The reaction O-H* + AlMe3 → O-AlMe2* + CH4 (AlMe3 = trimethylaluminium) on a-SiO₂ (4.1 OH/nm²) (1.45 nm² supercell, gas pressure 10 Pa) was studied in transition-state theory on r2SCAN+rVV10 (remark: this method missed its lab check on sticking probabilities; one patch of a glass that a learned potential made; the slab has a lower form), where its Arrhenius activation energy of the surface reaction starting from the adsorbed state at 250 °C equals 0.14 eV, its log₁₀ of the Arrhenius prefactor for the surface reaction starting from the adsorbed state, in s⁻¹, at 250 °C equals 12.9, its log10 of the rate constant from the adsorbed state in s⁻¹ at 250 °C equals 11.5, its decadic logarithm of the reverse reaction rate constant, k in s⁻¹, at 250 °C equals -5.0 and its log10 of the reactive sticking coefficient at 250 °C equals 0.0.
Within transition-state theory on optB88-vdW//r2SCAN+rVV10, the reaction N-H* + Ru(cymene)(chd) → N-Ru(cymene)(chd·H)* (Ru(cymene)(chd) = (1,3-cyclohexadiene)(p-cymene)ruthenium) at a full inhibitor layer of acetic acid (bound by AcOH + NH2* → C2H3O2* + NH3; 4.3 per nm²), less one molecule per cell, on a-Si₃N₄ with 4.3 NH₂/nm² and 4.3 NH/nm² (1.16 nm² supercell, gas pressure 10 Pa) (remark: not checked against measurements; a spectator ligand has slipped on or left its metal; an unconfirmed saddle; its edge-sharing tetrahedra may be unusually reactive; one patch of a glass that a learned potential made; the slab has a lower form; with estimated vibrations) is found to have an Arrhenius activation energy of the surface reaction starting from the adsorbed state at 250 °C of 2.07 eV, a log10 of the rate constant from the adsorbed state in s⁻¹ at 250 °C of -5.7, a decadic logarithm of the reverse reaction rate constant, k in s⁻¹, at 250 °C of 5.6 and a log10 of the one-way (forward) rate per site in s⁻¹ at 250 °C, with no reverse reaction of -8.9.